First-principles data

Ba2As (110) surface (#225), slab thickness = 10.9 Å | vdW-DF2 (remark: doubtful: it includes the strain energy of another functional's geometry) | surface formation energy 0.38 J/m²
Sc5Co (100) surface (#12), slab thickness = 20.3 Å | HSEsol (remark: doubtful: it includes the strain energy of another functional's geometry) | surface formation energy 1.24 J/m²
Cd3ZnSTe3 (11-20) surface (#160), slab thickness = 6.6 Å | DFT-HSE06 | surface formation energy 0.26 J/m²
TiMn2Ga3 (100) surface (#65), slab thickness = 5.7 Å | MACE-MPA-0 (machine-learned potential) | surface formation energy 1.43 J/m²
Hf2NiGe2 (010) surface (#12), slab thickness = 7.8 Å | GAM (remark: doubtful: it includes the strain energy of another functional's geometry) | surface formation energy 2.22 J/m²
RbSb2Se4 (001) surface (#2), slab thickness = 9.3 Å | DFT-r2SCAN | surface formation energy 0.18 J/m²
Co2Ga2Sn (P-3m1), (0001) surface, 4.9 Å film | mBEEF (remark: doubtful: it includes the strain energy of another functional's geometry) | surface formation energy 1.53 J/m²
Ra2AuO3 (001) surface (#71), slab thickness = 20.1 Å | r2SCAN+SOC (remark: doubtful) | surface formation energy 0.52 J/m²
Hg3ZnSe2Te2 (R3m), (11-20) surface, 6.6 Å film | DFT-PBEsol | surface formation energy 0.18 J/m²
AgMnSe2 (11-20) surface (#164), slab thickness = 7.5 Å | DFT-r2SCAN | surface formation energy 0.46 J/m²
K2CdSbH (010) surface (#11), slab thickness = 4.8 Å | DFT-HSE06 | surface formation energy 0.26 J/m²
Sr2Pd2Ga (C2/c), (100) surface, 9.8 Å film | WC (remark: doubtful: it includes the strain energy of another functional's geometry) | surface formation energy 0.92 J/m²
ThCuAsO (100) surface (#129), slab thickness = 3.9 Å | DFT-HSE06 (remark: doubtful: it includes the strain energy of another functional's geometry) | surface formation energy 1.15 J/m²
MgNbRuAl (F-43m), (110) surface, 17.7 Å film | HISS (remark: doubtful: it includes the strain energy of another functional's geometry) | surface formation energy 2.22 J/m²
Rh4PtAl5 (110) surface (#123), slab thickness = 4.2 Å | BEEF-vdW (remark: doubtful: it includes the strain energy of another functional's geometry) | surface formation energy 1.82 J/m²
NbWMo2 (100) surface (#71), slab thickness = 9.5 Å | PET-OMat-S (machine-learned potential) | surface formation energy 3.27 J/m²
Mn2Al3Si2 (Cm), (010) surface, 7.5 Å film | vdW-DF-cx (remark: doubtful: it includes the strain energy of another functional's geometry) | surface formation energy 2.19 J/m²
Y4ZnGa3 (100) surface (#44), slab thickness = 7.9 Å | DFT-PBEsol | surface formation energy 1.28 J/m²
Fe4NiAl5 (P4/mmm), (110) surface, 8.1 Å film | DFT-r2SCAN | surface formation energy 1.37 J/m²
Rb2H2Te (010) surface (#15), slab thickness = 11.8 Å | PET-OMAD-S (machine-learned potential) | surface formation energy 0.14 J/m²
BeZn3S2Se2 (11-20) surface (#160), slab thickness = 7.6 Å | SevenNet-0 (machine-learned potential) | surface formation energy 0.37 J/m²
Cd2Hg3S2Te3 (11-20) surface (#160), slab thickness = 6.6 Å | DFT-PBEsol | surface formation energy 0.22 J/m²
Y2PtSi (P21/m), (001) surface, 14.6 Å film | r2SCAN+SOC (remark: doubtful: it includes the strain energy of another functional's geometry) | surface formation energy 1.31 J/m²
VMo (110) surface (#227), slab thickness = 8.6 Å | DFT-PBEsol | surface formation energy 2.99 J/m²
La2FeCoCGe2 (Cm), (010) surface, 8.0 Å film | DFT-r2SCAN (remark: doubtful: it includes the strain energy of another functional's geometry) | surface formation energy 1.69 J/m²
CoNiCu2 (11-20) surface (#156), slab thickness = 3.7 Å | DFT-PBEsol | surface formation energy 2.34 J/m²
Zn2SnGeAs4 (100) surface (#82), slab thickness = 5.7 Å | BEEF-vdW (remark: doubtful: it includes the strain energy of another functional's geometry) | surface formation energy 0.68 J/m²
Cu3BiS4 (010) surface (#31), slab thickness = 13.0 Å | PET-OMAD-S (machine-learned potential) | surface formation energy 0.31 J/m²
Sr2Mg6Zn3 (P-62m), (10-10) surface, 7.4 Å film | DFT-r2SCAN | surface formation energy 0.73 J/m²
SrCuCrAs2 (100) surface (#119), slab thickness = 4.0 Å | DFT-PBEsol | surface formation energy 0.87 J/m²
perovskite SrIrO3 (001) surface, slab thickness = 8.3 Å | DFT-r2SCAN | surface formation energy 1.36 J/m²
Zr2Zn3 (001) surface (#63), slab thickness = 4.2 Å | DFT-PBEsol | surface formation energy 1.63 J/m²